Q: What does scalar-relativistic PBE0 give for an isolated pair of neutral Ar and Sr atoms (lowest electronic state found, relative to the separate atoms) (remark: not checked against measurements)?
A: The interatomic potential energy U(r) at r = 3.25 Å is 0.188 eV, the interatomic potential energy U(r) at r = 3.5 Å is 0.114 eV, the interatomic potential energy U(r) at r = 3.75 Å is 0.065 eV and the interatomic potential energy U(r) at r = 4 Å is 0.033 eV.

Task: estimate the optB88-vdW//rev-vdW-DF2 result for the reaction TiCp(NH)* → Ti(NH)* + (Cp)* on N/Ti-terminated TiN(100) (remark: this method puts whole depositions too far uphill).
Answer: reaction energy E_rxn, non-interacting separate adsorbates 1.86 eV

Task: estimate the optB88-vdW//rev-vdW-DF2 result for the CH3N(CH3)CH2CHN(CH3)CH3 + O → CH3N(CH3)CH2CN(CH3)CH3 + OH reaction with all species adsorbed on Ni(111) (remark: the same calculation in rev-vdW-DF2 missed its lab check).
Answer: transition-state energy relative to the separately adsorbed reactants 1.35 eV

Q: What does r2SCAN+rVV10 give for a shorted capacitor of wurtzite Ga0.67Sc0.33N (0001) between Ti-ended TiN(111) electrodes (8 cation planes thick, ordered alloy with zigzag chains of the rarer cation, rock-salt TiN strained to fit the film, single domain) (remark: the same calculation in HSE06 missed its lab check; an interface reacted)?
A: The Φ_n (P pointing away from the interface) is 1.35 eV, the electron barrier Φ_e at the interface with positive bound polarization charge is 0.62 eV, the Schottky barrier for holes Φ_Bp (P away from the contact) is 2.09 eV and the p-type SBH (polarization into the interface) is 2.82 eV.

Q: What does r2SCAN+rVV10 give for perovskite SrTiO3 with 1 substitutional Mg_Ti and 1 V_O in 4 formula units (cell relaxed to zero stress, most favorable configuration found, in space group Pm) (remark: not checked against measurements)?
A: The O-projected weight of the valence band edge is 0.98 and the normalized projection of the CBM onto Ti atoms is 0.95.

Q: What does r2SCAN+rVV10 give for the reaction SiMe3(NMe2) → SiMe3* + NMe2* (dissociative adsorption) on unpassivated monoclinic WO3(001) surface (1.08 nm² surface cell)?
A: The transition-state interatomic distance of the Si–O bond made in the reaction is 1.85 angstrom, the transition-state interatomic distance of the N–W bond made in the reaction is 2.36 angstrom, the TS bond length of the Si–N bond that is cleaved is 2.49 angstrom and the lower bound on the TS imaginary frequency is 187 cm-1.

Q: What does transition-state theory on ωB97M-V//r2SCAN+rVV10 give for the reaction OH* + MeSH → SMe* + H2O (MeSH = methanethiol) on amorphous SiO2 with 4.1 OH per nm² (1.45 nm² cell, gas at 10 Pa) (remark: r2SCAN+rVV10 missed its lab check on sticking probabilities; one patch of a glass that a learned potential made; the adsorbed and transition states count from slightly different forms of the surface; the reference surface relaxed to a lower form; the slab has a lower form)?
A: The Arrhenius activation energy of the reaction from the adsorbed state at 250 °C is 1.91 eV and the log10 of the first-order rate constant for reaction of the adsorbed species, in s⁻¹, at 250 °C is -7.6.

Task: estimate the rev-vdW-DF2 result for the reaction Ni(tmeda)Cl2(g) + 6 SiH3Cl(g) → NiSi2(s) + tmeda(g) + 4 SiCl2(g) + 9 H2(g) (tmeda: tetramethylethylenediamine) (remark: this method missed its lab check, putting depositions too far uphill).
Answer: electronic reaction energy ΔE_r 2.95 eV, thermodynamic driving force as ΔG of reaction at 200 °C, each gas at 1 bar -1.86 eV, thermodynamic driving force as ΔG of reaction at 300 °C, each gas at 1 bar -2.74 eV and thermodynamic driving force as ΔG of reaction at 400 °C, each gas at 1 bar -3.63 eV

Q: What does ωB97M-V//ωB97X-D3(BJ) give for the gas-phase DEA pathway of BH2(NCO) with BH2⁻ as the ionic fragment and NCO as the neutral fragment (remark: not checked against measurements; a ground state's spin is unsure)?
A: The E_th (thermochemical, 0 K) is 5.67 eV.

Task: estimate the HSE06 result for a Si dangling bond (backed by three N) near the interface of SiO2 on Si3N4 (model 2) (2.3 Å into the a-Si3N4 from interface 1) (remark: one site in one model; this method missed its lab check).
Answer: +1/0 CTL referenced to the VBM of amorphous Si3N4 1.39 eV and 0/-1 CTL referenced to the VBM of amorphous Si3N4 2.69 eV

Task: estimate the CCSD(T)//PBE0-D3(BJ) result for the gas-phase reaction Ni(allyl)2 → Ni(allyl) + allyl (remark: not checked against measurements; a large T1 diagnostic; the program warned about an electronic state).
Answer: reaction enthalpy for bond cleavage at 298 K 378.9 kJ mol⁻¹

Q: What does r2SCAN on HSE06 geometries give for Al incorporated on the La sublattice in A-type La2O3 (charge +1, spin 1/2, about Cs symmetry, nucleus: O with 5 La at 2.67 to 2.80 Å and 4 O at 2.96 to 3.01 Å, with the most spin)?
A: The eQV_zz/h at the ¹⁷O nucleus is -14.0 MHz and the Voronoi atomic spin population ρ is 0.791 electrons.

Q: What does r2SCAN+rVV10 give for the reaction GeCl4(g) → GeCl3* + Cl* (dissociative adsorption) at the two atoms of one dimer (bare Ge and bare Ge) on otherwise H-covered Si(001)-2×1 (2.36 nm² cell)?
A: The interatomic distance of the newly created Ge-Ge bond in the reaction product is 2.43 angstrom and the Cl-Ge internuclear distance across the new bond in the optimized product structure is 2.18 angstrom.

Q: What does PBEsol on r2SCAN+rVV10 geometries give for (Al_Hf, V_O) defect pair at the 180° domain wall parallel to (100) in the polar orthorhombic Pca2₁ phase of HfO2 (with the tetragonal pattern reversed and the polar layers in register, charge +1, defect at (0, 0, 0) and (-0.25, -0.25, -0.25) of the non-polar parent's cell, 3-fold O site, one defect per 51 Å² of wall) (remark: not checked against measurements; the defect partly reverses its neighbours; uncorrected for its images' field, which can attract the wall; the defect changes its form as the wall passes)?
A: The magnitude of the defect energy difference between the two domains is 0.005 eV.

Q: What does PBEsol on HSE06 geometries give for a substitutional Mg atom in diamond cubic Si (Fd-3m) (charge +1, spin 3/2, about Td symmetry, nucleus: Si with 4 Si at 2.35 to 2.36 Å, 5.93 Å from the atom with the most spin, mean of 12 alike) (remark: a mean over unlike nuclei or directions)?
A: The Voronoi atomic spin population ρ is 0.033 electrons.

Task: estimate the r²SCAN result for a complex of a substitutional Be atom and a H interstitial in C (Fd-3m) (charge -1, Cs symmetry, local vibrational mode: the 3rd highest of 3).
Answer: mode frequency (harmonic) 1410 cm-1 and harmonic LVM frequency ω after D-for-H substitution at the defect 1398 cm-1

Task: estimate the LDA on PBEsol geometries result for amorphous solid Ni5Al3 (generated by melt quenching) (remark: a learned potential made the glass).
Answer: density of states at the Fermi level 0.59 states/(eV atom) and energy above the Cmmm crystal 0.177 eV/atom

Task: estimate the RPBE-D3//r2SCAN+rVV10 result for the H2O/monoclinic ZrO2(-111) adsorption system, bare surface (non-dissociative adsorption, θ = 0.75 nm⁻²) (remark: at best metastable, as a reacted form is lower in r2SCAN+rVV10).
Answer: adsorbate binding energy E_b (more negative = stronger binding) -1.02 eV

Q: What does r2SCAN-D4//PBE0-D3(BJ) give for the gas-phase reaction AlHCl2 → AlHCl + Cl (remark: not checked against measurements)?
A: The reaction enthalpy at 298 K is 485.0 kJ mol⁻¹.

Q: What does r2SCAN+rVV10 on rescaled rev-vdW-DF2 geometries give for Ta substituting for one Ir atom 2.2 Å beneath the stepped Ir(211) surface (remark: the same calculation in rev-vdW-DF2 missed its lab check on pure metals)?
A: The substitutional formation energy E_form (Ta supplied by solid tantalum, Ir removed to solid iridium) is -2.65 eV and the segregation energy relative to the equivalent site 4.6 Å below the surface (negative if this site is favored) is -0.52 eV.

Task: estimate the r2SCAN-D4//ωB97X-D3(BJ) result for dissociative ionization of gas-phase CF3CH2OCF2CHF2 by electron impact to give CHF2CF2OCHCF3⁺ + H + 2e⁻ (parent molecule: 1,1,2,2-tetrafluoroethyl 2,2,2-trifluoroethyl ether).
Answer: E_th (thermochemical, 0 K) 12.44 eV

Task: estimate the r²SCAN result for a Zn atom (bonded to 4 O and 1 H; to 5 O without the defect; 1.73 Å from the defect) at an O vacancy holding two H (charge +2; as one H on metal and a hydroxyl; the missing O was bonded to 2 In and 2 Zn; nearest metals Zn at 1.8 Å, Zn at 2.3 Å, In at 2.5 Å, In at 2.6 Å and Zn at 2.8 Å) in amorphous In-Zn oxide (In:Zn = 1:3) (remark: such values missed their lab check; a learned potential made the glass).
Answer: ⁶⁷Zn quadrupole coupling constant (C_Q) 14.8 MHz and EFG asymmetry parameter η 0.44

Q: What does r2SCAN-D4//ωB97X-D3(BJ) give for the gas-phase dissociation SnCl2(NMe2) → SnCl(NMe2) + Cl (remark: not checked against measurements)?
A: The ΔE_diss(0 K) is 2.43 eV.

Task: estimate the ωB97X-D3(BJ) result for gaseous SiH3(CH2Ph) (name: (benzyl)silane).
Answer: distance from the silicon centre to a ligand hydrogen atom 1.487 angstrom, distance from the silicon centre to a ligand carbon atom 1.881 angstrom, smallest C–Si–H bond angle 110 deg, largest C–Si–H bond angle 111 deg and angle subtended at Si by two H atoms 109 deg